crystal  space group  case  measured  theory  remark  computed energy gap [eV]
BaSrLaRuO6  R3  +3% uniaxial strain along [11-20]  -  HSE06  not the ground state  2.26
rhombohedral CsFeF$_{6}$  R$\bar{3}$m  -  -  evGW0@r2SCAN  -  6.98
ZrTeS4  C2/m  -  -  HSE06+D3  -  1.54
rhombohedral LaIrH$_{6}$  R$\bar{3}$m  (11$\bar{2}$0) plane strained biaxially by -1.2%  -  r²SCAN  -  2.90
orthorhombic ZnGeO$_{3}$  Amm2  -  -  r2SCANh  -  2.99
orthorhombic ZrTiHfN$_{3}$  Imm2  lattice fixed to that of ZrTiNbN$_{3}$  -  HSE06  -  0.00
rhombohedral Ba$_{2}$CoGa  R3m  +1% axial strain in the [11$\bar{2}$0] direction  -  r2SCAN+rVV10  -  0.00
cubic HfAu$_{2}$Zn  Fm$\bar{3}$m  -  -  HISS  -  0.00
rhombohedral Pb$_{4}$SSe$_{2}$Te  R3m  (11$\bar{2}$0) plane strained biaxially by -1.5%  -  HSE06  -  0.70
tetragonal B$_{3}$N$_{2}$As  I$\bar{4}$m2  at 5 GPa  -  r²SCAN  -  1.13
tetragonal K$_{2}$SeI$_{4}$  I4/mmm  [001], [110] shear strain component = +2.25%  -  HSE06  -  2.17
tetragonal CaMgAsH  P4/nmm  -  -  PBEsol  -  0.55
monoclinic Rb$_{2}$NaInI$_{2}$Cl$_{2}$  P2/m  -  -  vdW-DF3-opt2  -  3.02
monoclinic Ga$_{2}$AlB$_{2}$N$_{5}$  Cm  -  -  B3LYP  -  4.48
monoclinic Zn$_{2}$HfO$_{4}$  C2/m  -  -  HSE06  -  4.59
orthorhombic CaO$_{2}$  Cmcm  ε$_{biax}$ = +3% in the (001) plane, all other strains zero  -  HSE06  -  4.36
tetragonal TiCoPtGa  I$\bar{4}$m2  -  -  HSE06  -  0.00
orthorhombic NaBiHf$_{2}$O$_{6}$  Imm2  +2% [001] uniaxial strain, lateral dimensions fixed  -  vdW-DF3-opt1  -  3.02
MgSe  P21/m  at 1.5 GPa  MgSe (zinc blende, F-43m) at ambient pressure: band gap 4.05 eV (300 K)  TASK  -  3.70
orthorhombic BiInSb$_{2}$Se$_{6}$  Imm2  -  -  rSCAN  -  0.00
triclinic Pd$_{7}$PtIn$_{4}$  P$\bar{1}$  -  -  HSE06  -  0.00
orthorhombic HgP$_{2}$  Pna2$_{1}$  -0.75% axial strain in the [001] direction  -  LDA  -  1.05
orthorhombic InGa$_{2}$N$_{2}$As  Imm2  ε$_{biax}$ = +1.5% in the (001) plane, all other strains zero  -  LDA  -  0.00
rhombohedral Mg$_{2}$In$_{3}$AlO$_{8}$  R$\bar{3}$m  lattice fixed to that of Cd$_{2}$In$_{3}$AlO$_{8}$  -  PBE0  -  3.98
orthorhombic SrZn$_{2}$GeSi  Fmm2  -  -  HSE06  -  0.00
orthorhombic HfNi$_{2}$B$_{2}$  Fmmm  -  -  HSE12s  -  0.00
tetragonal TiCo$_{4}$Cu$_{3}$  I4/mmm  -  -  PBEsol  -  0.00
triclinic Na$_{2}$InSbI$_{5}$Br  P1  -  -  LDA  -  0.98
orthorhombic Co$_{5}$Ti  Amm2  -  -  PBEsol+DMFT  -  0.00
monoclinic NaLa$_{2}$CsTe$_{4}$  P2/m  lattice fixed to that of NaLa$_{2}$TlTe$_{4}$  -  B3LYP  -  2.67
hexagonal NaLiNb$_{2}$O$_{4}$  P$\bar{6}$m2  superlattice period 2 + 2  -  HSE06  -  2.37
orthorhombic InSn$_{2}$  Pnnm  lattice fixed to that of AuSn$_{2}$  -  r2SCAN-L  -  0.00